DFT results

## clean (0001) surface of ruthenium, C atom (bonded to 2 N, and to 3 Ru of the surface) of intact adsorbed 1,3-dimethylimidazol-2-ylidene, areal coverage of 0.99 per square nanometer
RPBE ΔSCF on r2SCAN+rVV10 geometries results
remark: its lab check passed, but had no case like this
C 1s binding energy (referenced to the Fermi level, calibrated to one measured line): 285.25 eV

## (101) surface of α-cristobalite SiO2 with a single-silanol density of 4.9 nm⁻², C atom (in a molecule with no bond to the surface; bonded to 2 H, N and C) of intact adsorbed BuNH2, areal coverage of 0.61 per square nanometer
PBEsol ΔSCF on r2SCAN+rVV10 geometries results
remark: its lab check passed, but had no case like this
binding energy E_b of the carbon 1s level with respect to the vacuum level of the surface without adsorbates (calibrated to one measured line): 291.31 eV

## hydroxylated monoclinic HfO2 (-111) facet with 2.3 terminal OH and 2.3 μ-OH groups per nm², C atom (bonded to 3 F and C; one of 2 alike) of intact adsorbed hexafluoroacetylacetone (enol), areal coverage of 0.76 per square nanometer
HSE06 ΔSCF on r2SCAN+rVV10 geometries results
remark: its lab check passed, but had no case like this; at best metastable, as a reacted form is lower; a bond of the surface opens
binding energy E_b of the carbon 1s level with respect to the vacuum level of the surface without adsorbates (calibrated to one measured line): 297.78 eV

## clean (110) surface of molybdenum, C atom (in C4F4; bonded to 2 C, and to 3 Mo of the surface) of reacted hexafluorobutadiene (split into C4F4 (on Mo) and 2 × F (on Mo)), areal coverage of 0.89 per square nanometer
r2SCAN ΔSCF on r2SCAN+rVV10 geometries results
remark: its lab check passed, but had no case like this; other products may be lower
C 1s binding energy (referenced to the Fermi level, calibrated to one measured line): 283.61 eV

## amorphous Al2O3 with a surface OH density of 7.2 nm⁻², C atom (bonded to 3 H and C; 0.6 Å above the adsorbate-free surface's top heavy atom) of intact adsorbed acetylacetone (enol), areal coverage of 0.90 per square nanometer
r2SCAN ΔSCF on r2SCAN+rVV10 geometries results
remark: one small patch, and a learned potential made the glass; the surface is metastable, as it has a lower form
binding energy E_b of the carbon 1s level with respect to the vacuum level of the surface without adsorbates (calibrated to one measured line): 290.39 eV

## Ir(111), with a quarter layer of O in fcc hollows (2×2), C atom (bonded to 2 H and 2 C; 4.1 Å above the adsorbate-free surface's top heavy atom) of intact adsorbed Ru(EtCp)2, coverage 0.98 per nm²
RPBE ΔSCF on r2SCAN+rVV10 geometries results
remark: its lab check passed, but had no case like this; partly dissociated, with a bond stretched by over 18%; the hole is probably overscreened in this small cell; a charge-transfer final state, so the main line may lie higher
C 1s binding energy (referenced to the Fermi level, calibrated to one measured line): 285.91 eV

## Cl-covered Si(100)-p(2×1) with all dimers doubly occupied (one Cl per dimer Si), C atom (bonded to 3 H and C) of intact adsorbed BuNH2, areal coverage of 0.85 per square nanometer
HSE06 ΔSCF on r2SCAN+rVV10 geometries results
binding energy E_b of the carbon 1s level with respect to the vacuum level of the surface without adsorbates (calibrated to one measured line): 290.46 eV